GGA-PBEsol run on ScAuGa intermetallic in P-62m, No. 189 finished: calculated band gap = 0.0 eV